DFT results

crystal & symmetry & case & method & remark & result \\
\hline
melilite-type La$_{2}$Be$_{2}$GeO$_{7}$ & - & - & an optimally tuned hybrid (PBE-based) & - & tuned SR EXX fraction 27.6 %; mean-square spread of the Wannier orbital chosen for optimal tuning 1.32 Å² \\
Cs$_{4}$CaCl$_{6}$ & R$\bar{3}$c & - & r2SCAN+rVV10 & - & net spin moment 0.00 μ_B/atom \\
CdI2-type VI$_{2}$ & P$\bar{3}$m1 & - & HSE & - & computed min. direct gap 3.77 eV \\
Pt$_{7}$Ag$_{3}$ & Amm2 & fluorine interstitial & r²SCAN & - & binding energy for single-F insertion -0.67 eV; lattice volume expansion due to a single fluorine interstitial 17.3 Å³; F-induced change in net cell magnetic moment (one atom added) 0.00 μ_B \\
ZrMo$_{2}$Al$_{4}$ & I4/mmm & (112) facet & r²SCAN & - & surface energy γ 2.13 J/m² \\
Rb$_{3}$GaSb$_{2}$ & Ibam & - & HSE06 with spin-orbit coupling & - & computed VBM–CBM gap 0.98 eV \\
YZr$_{2}$Sn & Cmcm & (010) facet & r²SCAN & on (010), C next to Y, H to Zr & E$_{FS}$(CH$_{4}$ dissociation, adjacent fragments, r²SCAN) -0.48 eV \\
chalcopyrite MgSnAs$_{2}$ & - & - & HSE & - & computed min. direct gap 1.30 eV; computed band gap in the presence of spin-orbit coupling 1.21 eV \\
Ni5GaAl2 & I4/mmm & - & r²SCAN & - & net spin moment 0.00 μ_B/atom \\
BaTh(PO4)2 & C2/c, #15 & - & r²SCAN & - & computed VBM–CBM gap 5.83 eV \\
Sc$_{2}$Se$_{3}$ & Fddd & - & r2SCANh & - & net spin moment 0.00 μ_B/atom \\
Cs$_{2}$TeSe$_{4}$ & C2/m & - & r2SCAN+rVV10 & - & acceptor ionisation energy in the hydrogen-like model 108.2 meV; acceptor Bohr radius 5.7 Å; hydrogenic donor binding energy 59.6 meV; hydrogenic donor radius 9.8 Å; static permittivity ε$_{s}$ in the screened Coulomb potential of a point charge 12.6 \\
SnNbO$_{4}$ & Cm & - & evGW0 from r2SCAN & - & E$_{g}$^dir (evGW₀) 2.98 eV \\
C$_{5}$H$_{3}$NI$_{2}$ & Fmm2 & - & r2SCAN+rVV10 & - & net spin moment 0.00 μ_B/atom \\
IrB$_{3}$ & P6$_{3}$/mmc & - & r²SCAN & - & mean atomic volume 8.5 A^3/atom \\
TcSi & P213 & - & r²SCAN & - & ΔE for the lowest-energy site swap of two unlike atoms 1.96 eV \\
GeSi$_{2}$O$_{6}$ & Ibam & - & TASK & - & excess of the minimum direct energy gap over E$_{g}$ (DFT, TASK functional) 0.10 eV \\
Zr$_{4}$Mo$_{7}$SeO$_{32}$ & P1 & - & r2SCANh & - & ΔH$_{f}$ -2.36 eV/atom \\
SnC$_{6}$P$_{2}$H$_{18}$Cl$_{4}$ & P2$_{1}$/c & - & r2SCAN+rVV10 & - & ε$_{STH}$ − ε$_{VBM}$ 2.46 eV; stabilisation energy of the self-trapped hole relative to the delocalised hole 0.622 eV \\
Ca2CrNbO6 & P21/c & - & r2SCAN+U & - & largest site-resolved magnetic moment 2.39 μ_B; J$_{s}$ 0.00 T; energy change from FM to the most stable non-FM ordering -13 meV per magnetic atom \\
CdIn$_{4}$Sb$_{4}$S & Imm2 & - & r2SCAN+rVV10 & - & mean atomic volume 32.6 A^3/atom \\
La3Rh7As4 & C2/m & - & r²SCAN & - & D$_{calc}$ 9.42 g/cc; signed distance to the hull of all other phases (positive above) 54 meV per atom; cohesive energy (E$_{coh}$) 5.32 eV/atom; density of states at the Fermi level 0.64 per eV per atom \\
Ti$_{4}$VO$_{8}$ & P1 & - & r2SCAN+U & - & G 75 GPa; E 183 GPa \\
Ca$_{2}$Ga$_{2}$GeO$_{7}$ & P$\bar{4}$2$_{1}$m & - & r²SCAN & - & net spin moment 0.00 μ_B/atom \\